DFT results

formula, symmetry, theory, result, observed
K₂La₄O₄Te₃, "I4/mmm, tetragonal", r²SCAN, density 5.51 g/cm³; energy above competing phases 66 meV/atom; cohesive energy 5.50 eV/atom, -
Cs₂PtCd, "P-3m1, trigonal", PBEsol, density 6.00 g/cm³; energy above competing phases 101 meV/atom; states at Fermi level 0.33 per eV per atom, -
ZnIn₂GeN₄, "P-4, tetragonal", r²SCAN, density 6.58 g/cm³; energy above competing phases 48 meV/atom; cohesive energy 3.83 eV/atom, -
Dy₆Co₂Ga, "Immm, orthorhombic", r²SCAN, density 8.92 g/cm³; energy above competing phases 17 meV/atom, -
SrBi2O6, P-31m, r²SCAN, density 6.92 g/cm³; energy above competing phases 21 meV/atom; cohesive energy 4.09 eV/atom, -
Li₁₈Cd₁₁In₂Sn₉S₃₉, "P1, triclinic", r²SCAN, density 3.55 g/cm³; energy above competing phases 21 meV/atom; cohesive energy 3.38 eV/atom, -
Sr2SbAs3O12, P63/mcm, HSE06, density 5.09 g/cm³; energy above competing phases 10 meV/atom, -
TbCuS₂, "P2₁/c, monoclinic", r²SCAN+rVV10, density 6.47 g/cm³; energy above competing phases -26 meV/atom, -
Ag₅Bi₄Se₄S₅, "I4/mmm, tetragonal", r²SCAN+rVV10, density 7.55 g/cm³; cohesive energy 3.17 eV/atom; states at Fermi level 0.27 per eV per atom, -
LiLu3Cu2S6, P31m, r²SCAN, density 5.91 g/cm³; energy above competing phases 19 meV/atom; cohesive energy 5.04 eV/atom, -
Ca4Pt3, I-43d, r²SCAN, density 7.47 g/cm³; cohesive energy 4.50 eV/atom; states at Fermi level 0.348 per eV per atom, -
MnCrO4, Cmcm, r²SCAN+U, density 3.74 g/cm³; energy above competing phases 68 meV/atom, -
As₂Te₂Se, "R-3m, rhombohedral", optB86b-vdW, density 6.05 g/cm³; energy above competing phases -16 meV/atom, -
YTe₃ (yttrium tritelluride), "Cmcm, orthorhombic", vdW-DF-cx, density 6.71 g/cm³; energy above competing phases -21 meV/atom; states at Fermi level 0.23 per eV per atom, -
Y₄Pd₃, "I-43d, cubic", r²SCAN, density 6.65 g/cm³; energy above competing phases 56 meV/atom; cohesive energy 4.85 eV/atom; states at Fermi level 0.53 per eV per atom, -
InGa₆Al₅O₁₈, "P3, trigonal", r²SCAN, density 5.63 g/cm³; energy above competing phases 44 meV/atom; cohesive energy 5.48 eV/atom, -
Sc₂As, "P4/nmm, tetragonal", r²SCAN, density 4.59 g/cm³; cohesive energy 4.75 eV/atom; states at Fermi level 0.589 per eV per atom, -
NaMo₈Sb, "P4/nmm, tetragonal", r²SCAN+rVV10, density 8.64 g/cm³; energy above competing phases 80 meV/atom; cohesive energy 5.20 eV/atom; states at Fermi level 0.40 per eV per atom, -
V₅O₁₂, "P-1, triclinic", r²SCAN+U, density 3.56 g/cm³; energy above competing phases 23 meV/atom, -
Hf₂ZnSbAs₂, "P-4m2, tetragonal", LDA, density 10.29 g/cm³; energy above competing phases 86 meV/atom; states at Fermi level 0.41 per eV per atom, -
RbNi₁₂CuZn₉Sb₂, "P4mm, tetragonal", r²SCAN, density 7.96 g/cm³; energy above competing phases 17 meV/atom; cohesive energy 3.39 eV/atom; states at Fermi level 0.29 per eV per atom, -
Li13AlSi2Te4, P-4m2, r²SCAN+rVV10, density 2.95 g/cm³; energy above competing phases 28 meV/atom; cohesive energy 3.02 eV/atom, -
Ag2ZnSiSe4, I-4, r²SCAN, density 5.38 g/cm³; energy above competing phases 6 meV/atom; cohesive energy 3.22 eV/atom, -
Cu₄Be, "C2/m, monoclinic", r²SCAN, density 8.15 g/cm³; energy above competing phases 20 meV/atom; states at Fermi level 0.26 per eV per atom, -
Ti₃BeGe₄Sb₂, "Cmcm, orthorhombic", r²SCAN, density 6.56 g/cm³; energy above competing phases 181 meV/atom; cohesive energy 4.08 eV/atom; states at Fermi level 0.41 per eV per atom, -
IrGa₂Al, "P6₃/mmc, hexagonal", r²SCAN, density 9.50 g/cm³; energy above competing phases 121 meV/atom; cohesive energy 4.51 eV/atom; states at Fermi level 0.25 per eV per atom, -
Ba3Ca4H12BrCl, P-6, r²SCAN, density 3.43 g/cm³; energy above competing phases 67 meV/atom; cohesive energy 3.06 eV/atom, -
SrO (strontium oxide), "R-3m, rhombohedral", r²SCAN, density 5.05 g/cm³; energy above competing phases 63 meV/atom; cohesive energy 5.23 eV/atom, "SrO (Fm-3m): cohesive energy 1002 kJ/mol, or 5.193 eV per atom (atomization energy of the solid, per formula unit); SrO (cubic, Fm-3m): density 4.99 g/cm³ (single crystal, 300 K)"
Ge₃B₇As₃N₇, "P-3, trigonal", r²SCAN, density 3.53 g/cm³; energy above competing phases 8 meV/atom; cohesive energy 5.83 eV/atom, -
MgNiSiO₄, "Imma, orthorhombic", r²SCAN+U, density 4.45 g/cm³; energy above competing phases 30 meV/atom, -
W₂₅CuSi₄₉, "I4mm, tetragonal", r²SCAN, density 9.96 g/cm³; cohesive energy 6.05 eV/atom; states at Fermi level 0.191 per eV per atom, -
MgSc₆Hf(AsO₄)₈, "I-42m, tetragonal", r²SCAN, density 4.76 g/cm³; energy above competing phases 5 meV/atom; cohesive energy 5.46 eV/atom, -